Computed values

- Ni5O6 (space group C2/m, monoclinic): DFT (r2SCAN) net magnetization 0.00 μB per atom
- Rb2LaNb2O7 (space group Cmcm): DFT (r2SCAN) net magnetization 0.00 μB per atom